tetragonal V8W in #139, substitutional Mn impurity at the vanadium site (Mn_V) (14-fold site), 1 in every 24 substituted by MACE-MPA-0 (machine-learned potential) => substitution energy -0.68 eV
monoclinic Cu9Ga2Sc in #12, substitutional Hg impurity at the Ga site (Hg_Ga), 1 in every 6 substituted by PBEsol => substitution energy 0.28 eV